crystal, symmetry, system, theory, elastic Debye temperature [K]
SrO3, "P-421m, #113", -, DFT (PBEsol), 450.2
RbGdSeS, "P2/m, #10", lattice parameters set to CsGdSeS values, DFT (PBEsol), 217.2